Simulation summary

| Formula | Symmetry | System | Method | Remark | Result |
|---|---|---|---|---|---|
| thulium hafnium nitride (TmHfN₂) | R-3m | neutral nitrogen vacancy | GGA-PBEsol | 4f moments left out | change of the net moment by a vacancy 0.00 μB |
| NaGdCl4 | P-1 | - | r²SCAN | - | density 3.47 g/cm³; energy above competing phases -3 meV/atom; cohesive energy 4.15 eV/atom |
| cadmium zinc sulfide (CdZnS₂) | Pna2₁ | - | HSE | - | calculated least direct gap 2.73 eV; calculated band gap with spin-orbit coupling 2.71 eV |
| β-YF₃ | - | - | r2SCAN+rVV10 | - | bulk modulus 132 GPa |